Calculated properties

compound  space group  functional  remark  specific surface energy [J m-2]
orthorhombic B₈HgTi₅ (001) surface  No. 47  r2SCAN meta-GGA  -  1.4
tetragonal NTa₂ (100) surface  No. 136  r2SCAN meta-GGA  perhaps lowered by a distortion  2.4
rhombohedral F₃Ga (011̄2) surface  No. 167  r2SCAN meta-GGA  -  0.8
orthorhombic PbS₅Sn₂ (001) surface  No. 62  r2SCAN+rVV10  -  0.3